DFT results

[r2SCAN+rVV10] clean Si(001)-(2×1) surface, band of the C-Si stretch of SiH bonded to C and two Cl (mixed with the skeletal bend at C bonded to four Si; one mode per cell) at the reacting site after the step SiH2Cl2(g) → SiHCl2* + H* (at the two atoms of one dimer (bare Si and bare C)), simulation cell of 2.4 nm² (remark: the product may have lower forms): mean bond distance of the stretching bonds = 1.854 Å, Cartesian spring constant between the bonded atoms along the internuclear axis = 13.5 eV/Å², assigned motion's contribution to the vibrational band = 46 %